Simulation summary

optB88-vdW//rev-vdW-DF2 gives the reaction MoCp(CO)2(NO)* → MoCp(CO)2* + NO* on Mo(110) precovered with 11.4 O per nm² (1.75 nm² cell) (remark: the same calculation in rev-vdW-DF2 missed its lab check on clean surfaces' barriers; the layer rearranges into a higher form than its reference, and a lower one may exist; the layer has a lower arrangement that the search missed) an intrinsic activation energy of the surface step, from the adsorbed reactant of 0.87 eV.